Q: What does r²SCAN give for Y3CuZnAg (I4/mmm)?
A: The near-Fermi-level density of states (DOS, window half-width ≈ 0.4 eV) is 0.706 states/eV per atom.

Q: What does rVV10 give for the point defect P$_\text{S}$ in ordered Sn$_{0.6}$Ge$_{0.4}$S$_{0.4}$Se$_{1.6}$ (P-3m1, trigonal) (substituted fraction x = 1/6)?
A: The near-Fermi-level density of states (DOS, window half-width ≈ 0.4 eV) is 0.399 states/eV per atom.

Q: What does r²SCAN+rVV10 give for a neutral La vacancy in La2MnAuN (P4/mmm) (30-atom cell)?
A: The near-Fermi-level density of states (DOS, window half-width ≈ 0.4 eV) is 0.588 states/eV per atom, the near-E$_F$ spin polarization is -2.86 %, the net μ$_{spin}$ per cell is 21.83 μ_B and the largest on-site spin moment is 3.447 μ_B.

Task: estimate the GGA-PBEsol result for NbRhNi8Al2 (P4/mmm).
Answer: near-Fermi-level density of states (DOS, window half-width ≈ 0.4 eV) 0.908 states/eV per atom

Task: estimate the DFT-LDA result for Y$_2$SiS (I4$_1$/amd, tetragonal).
Answer: near-Fermi-level density of states (DOS, window half-width ≈ 0.4 eV) 0.291 states/eV per atom

Q: What does HSE give for the point defect V$_\text{Ge}^{0}$ in Ga$_2$Co$_3$Ge (Cmmm, orthorhombic) (24-atom supercell)?
A: The near-Fermi-level density of states (DOS, window half-width ≈ 0.4 eV) is 0.333 states/eV per atom, the near-E$_F$ spin polarization is -27.96 % and the largest on-site spin moment is 1.266 μ_B.

Task: estimate the GGA-PBEsol result for CuIrCa$_4$ (C2/c, monoclinic).
Answer: near-Fermi-level density of states (DOS, window half-width ≈ 0.4 eV) 0.541 states/eV per atom

Task: estimate the HISS result for Ta substituting for Nb in Zr3NbC2N2 (R-3m) (1 in 4).
Answer: near-Fermi-level density of states (DOS, window half-width ≈ 0.4 eV) 0.252 states/eV per atom